Simulation summary

compound; symmetry; functional; B0 [GPa]; experiment
zinc-blende GaN; F-43m; SevenNet-0 (machine-learned potential); 183; GaN (hexagonal): bulk modulus = 210 GPa (derived from measured elastic constants, Brillouin scattering)